Calculated properties

crystal	symmetry	theory	remark	result
CrCuAs2S6	C2/c, No. 15	hybrid DFT (HSE06)	-	calculated energy gap 1.55 eV
Ga3IrN20O56	P1, No. 1	r2SCAN+rVV10	the magnetic order is undecided	net spin moment 0.03 μB per atom